anatase (titanium(IV) oxide), point defect Cu_Ti, charge -1, spin 1, about D2d symmetry, nucleus: Cu with 6 O at 1.96 to 1.99 Å, part of the defect and with the most spin | r²SCAN on HSE06 geometries (remark: transition-metal guests' couplings missed their lab check; much of the isotropic part may be the PAW potential's error; the orbital term is left out, and may be large) | isotropic ⁶³Cu hyperfine coupling a: -228 MHz
tetragonal SrTiO3 (I4/mcm), Cu on Ti's site, charge -2, spin 1/2, about C1 symmetry, nucleus: Cu with 6 O at 1.98 to 2.11 Å, part of the defect and with the most spin | HSE06 hybrid DFT (remark: transition-metal guests' couplings missed their lab check; much of the isotropic part may be the PAW potential's error; some of the distortion may be the host's own; the orbital term is left out, and may be large) | isotropic ⁶³Cu hyperfine coupling a: -226 MHz
m-hafnium(IV) oxide, point defect Cu_i, charge 0, spin 1/2, about C1 symmetry, nucleus: Cu with 4 O at 1.95 to 2.37 Å and 4 Hf at 2.57 to 2.74 Å, part of the defect and with the most spin | DD-PBE0 on HSE06 geometries (remark: transition-metal guests' couplings missed their lab check; this charge is never the stable one) | isotropic ⁶³Cu hyperfine coupling a: 1995 MHz | axial ⁶³Cu hyperfine coupling b (A∥ = a + 2b): 41.1 MHz
diamond (carbon), point defect Cu_C, charge +1, spin 1, about C3v symmetry, nucleus: Cu with 7 C at 1.79 to 2.48 Å, part of the defect and with the most spin | HSE06 hybrid DFT (remark: transition-metal guests' couplings missed their lab check; much of the isotropic part may be the PAW potential's error; the orbital term is left out, and may be large) | isotropic ⁶³Cu hyperfine coupling a: -67.0 MHz
α-aluminum(III) oxide, point defect Cu_Al, charge 0, spin 1, about C3 symmetry, nucleus: Cu with 6 O at 1.93 to 2.00 Å, part of the defect and with the most spin | DD-PBE0 on HSE06 geometries (remark: transition-metal guests' couplings missed their lab check; much of the isotropic part may be the PAW potential's error; the orbital term is left out, and may be large) | isotropic ⁶³Cu hyperfine coupling a: -317 MHz
zinc monoxide, (Cu_Zn–N_O) defect complex, charge +2, spin 1, about Cs symmetry, nucleus: Cu with 2 O at 1.85 Å and 1 N at 1.87 Å, part of the defect, 1.87 Å from the atom with the most spin | PBEsol on HSE06 geometries (remark: transition-metal guests' couplings missed their lab check; much of the isotropic part may be the PAW potential's error; the orbital term is left out, and may be large) | isotropic ⁶³Cu hyperfine coupling a: -129 MHz
disilicon dinitride oxide (Cmc21, No. 36), point defect Cu_Si, charge -1, spin 1, about C1 symmetry, nucleus: Cu with 1 O at 1.82 Å and 3 N at 1.87 to 1.91 Å, part of the defect and with the most spin | r²SCAN on HSE06 geometries (remark: transition-metal guests' couplings missed their lab check; much of the isotropic part may be the PAW potential's error; the orbital term is left out, and may be large) | isotropic ⁶³Cu hyperfine coupling a: -174 MHz
rutile germanium(IV) oxide, point defect Cu_Ge, charge -1, spin 1, about D2h symmetry, nucleus: Cu with 6 O at 1.94 to 1.96 Å, part of the defect and with the most spin | r²SCAN on HSE06 geometries (remark: transition-metal guests' couplings missed their lab check; much of the isotropic part may be the PAW potential's error; the orbital term is left out, and may be large) | isotropic ⁶³Cu hyperfine coupling a: -233 MHz